DFT results

formula & space group & system & functional & resistivity ρ at 300 K [μΩ·cm] & measured \\
\hline
GaAlNAs & P222$_{1}$ & -1% isotropic strain within the (010) plane & PBEsol & 59 & - \\
CuPd$_{5}$As & P4/mmm & - & r²SCAN & 9 & - \\
TiNbAlC & P$\bar{3}$m1 & - & PBEsol & 20 & TiNbAlC (P63/mmc): resistivity = 78 μΩ cm (300 K) \\
Nb3Mo3Ge2Si & P-62m & - & r²SCAN & 67 & - \\
Sc$_{2}$AuO$_{2}$ & I4/mmm & - & PBEsol & 25 & - \\
rutile-type IrO$_{2}$ & - & -1.2% isotropic strain within the (110) plane & PBEsol & 8 & unstrained IrO2 (rutile, P42/mnm): resistivity = 49 μΩ cm (300 K) \\
SrGa$_{5}$ & P6/mmm & - & PBEsol & 25 & - \\
AgCuAl$_{4}$ & P3m1 & - & r²SCAN & 5 & - \\
Ba$_{2}$ZrTaO$_{6}$ & Fm$\bar{3}$m & - & r²SCAN & 16 & - \\
Ba$_{2}$Ag & R$\bar{3}$m & - & r²SCAN & 66 & - \\
Zr2BS & P63/mmc & - & r²SCAN & 28 & - \\
Hf$_{4}$PtPd & P4/mmm & - & r²SCAN & 17 & - \\